First-principles data

Cu$_4$Ag$_4$Ge (I4/mmm, tetragonal) | MACE-MPA-0 (machine-learned potential) | lowest optical phonon at the zone centre (negative if imaginary) 61.69 cm⁻¹
Ge$_2$Si$_3$C$_3$ (P3m1, trigonal) | AM05 | density of states within about 0.2 eV of the Fermi level 0.250 states/eV per atom
HfSi2GeO8 (Cmm2), at 4.5 GPa | DFT (PBEsol) | volume 9 Å³/atom
RhCu$_3$ (Pmm2, orthorhombic) | revTPSS (remark: doubtful: it includes the strain energy of another functional's geometry) | formation energy 0.1 eV/atom
Ti$_4$WCu$_3$ (P4/mmm, tetragonal) | DFT (PBEsol) | volume 14 Å³/atom
beta-MoGe$_2$, uniaxial strain ∥ [100]: -2.4% | DFT (PBEsol) | density of states within about 0.2 eV of the Fermi level 0.263 states/eV per atom | mean Fermi velocity 4.114 10⁵ m/s | energy relative to the unstrained cell 7.862 meV/atom | uniaxial stress, positive in tension -7.043 GPa
Mo$_3$RhAl$_4$ (Cmmm, orthorhombic), lattice fixed to that of Ru$_3$RhAl$_4$ | BEEF-vdW | density of states within about 0.2 eV of the Fermi level 0.704 states/eV per atom
RhCuAl$_6$ (P4/mmm, tetragonal) | hybrid DFT (HSE06) | density of states within about 0.2 eV of the Fermi level 0.338 states/eV per atom